Calculated properties

compound  case  method  remark  net growth per cycle of cobalt at a deposition temperature of 200 °C [atoms/nm²]  net growth per cycle of silicon at a deposition temperature of 200 °C [atoms/nm²]
thermal atomic layer deposition of CoSi₂ on Co/Si-terminated CoSi₂(110) using Co(Me-amd)2 followed by SiH₄  doses: 10 Pa for 2 s then 100 Pa for 10 s, with 5 s purges, Me-amd: N,N'-dimethylacetamidinate  a mean-field microkinetic model on r²SCAN+rVV10//rev-vdW-DF2 (worse than guessing on published processes)  this model missed its lab check; the model has no sink for the precursor's carbon, so any that stays limits growth; the precursor may be bound too weakly, as this method favours another spin; no growth of CoSi2, with solid C favoured; that may be false, as this functional puts deposition too far uphill  0.00  0.00